- a Si vacancy near the interface of SiO2 on Si(001) (model 3), 3.3 Å into the Si from interface 2, at a site bonded to 4 Si: HISS (remark: one site in one model; a metastable level in HSE06; the defect moves or rebonds away from this site; a nearby site is lower; a lower state of another sort isn't counted; includes a wider rearrangement of the stack; the same calculation in HSE06 missed its lab check) energy of the +1/0 charge transition level above the valence-band maximum of silicon 1.41 eV
- undercoordinated Si atom with a dangling bond and bonds to one O and two Si near the dielectric-semiconductor interface in model 2 of the HfO₂/SiO₂/Si(001) stack, 0.6 Å deep in Si, interface 4, bottom Si(001)/SiO₂ interface: TASK (remark: one site in one model; the same calculation in HSE06 failed its lab check) energy of the 0/-1 charge transition level above the valence-band maximum of silicon 0.85 eV